compound; space group; case; functional; remark; result; observed
trimanganese silicide (Mn3Si); Fm-3m, No. 225; +1% uniaxial deformation along [111], cell otherwise fixed; LDA; -; computed band gap 0.00 eV; unstrained Mn3Si (Fm-3m): band gap = 0 eV (metallic, no gap)
BaSrTi2O6; P4/mmm; on the lattice of BaSrZr2O6; r2SCAN+rVV10; doubtful; hole mass (harmonic mean over directions) 1.315 m_e; -
CoNb15; Cmmm, No. 65; -; SevenNet-0 (machine-learned potential); -; bulk modulus 177 GPa; -
C28H12F4N4O2S2; P-1; at 2 GPa; HSEsol; doubtful; hole mass (harmonic mean over directions) 1.357 m_e; -
Al2Fe5; R-3m, No. 166; -; SevenNet-0 (machine-learned potential); without LO-TO splitting; top optical phonon 373 cm-1; -
BeZn3Te3S; R3m; -; HSE06; doubtful: it includes the strain energy of another functional's geometry; energy of formation -0.63 eV/atom; -
PdCoB2; P21/c, No. 14; under uniaxial strain of +1% in the [010] direction; r²SCAN; -; density of states within about 0.4 eV of the Fermi level 0.453 states/eV per atom; -
GaAu2Zn; P63/mmc, No. 194; -; PBEsol; -; density of states within about 0.2 eV of the Fermi level 0.196 states/eV per atom; -